Within G₀W₀@HSE06, PbMgCd4O8H6F4 (#6) (start: HSE06) is found to have a lowest direct QP gap from one-shot GW starting from HSE06 of 3.68 eV and a minimum direct gap minus fundamental gap (G0W0 on HSE06) of 0.02 eV.
WCs4S5 (#11) (start: HSE06) was studied in G₀W₀@HSE06, where its lowest direct QP gap from one-shot GW starting from HSE06 equals 2.50 eV and its minimum direct gap minus fundamental gap (G0W0 on HSE06) equals 0.06 eV.
Within G₀W₀@HSE06, Sn3As8 (#199) (start: HSE06) is found to have a lowest direct QP gap from one-shot GW starting from HSE06 of 2.78 eV and a minimum direct gap minus fundamental gap (G0W0 on HSE06) of 0.13 eV.
Within G₀W₀@HSE06, Na6Cd2O2(O2)3 (R3m) is found to have a lowest direct QP gap from one-shot GW starting from HSE06 of 2.89 eV and a minimum direct gap minus fundamental gap (G0W0 on HSE06) of 0.04 eV.
Within G₀W₀@HSE06, BiTlRbF6 (#14) (start: HSE06) is found to have a lowest direct QP gap from one-shot GW starting from HSE06 of 4.77 eV and a minimum direct gap minus fundamental gap (G0W0 on HSE06) of 0.02 eV.
Within G₀W₀@HSE06, AgTlF4 (#14) is found to have a lowest direct QP gap from one-shot GW starting from HSE06 of 2.68 eV and a minimum direct gap minus fundamental gap (G0W0 on HSE06) of 0.00 eV.
CdSr2O3 (#164) was studied in G₀W₀@HSE06, where its lowest direct QP gap from one-shot GW starting from HSE06 equals 4.77 eV and its minimum direct gap minus fundamental gap (G0W0 on HSE06) equals 0.28 eV.
Cd3ZnTe4 (P-43m) was studied in G₀W₀@HSE06, where its lowest direct QP gap from one-shot GW starting from HSE06 equals 2.09 eV and its minimum direct gap minus fundamental gap (G0W0 on HSE06) equals 0.00 eV.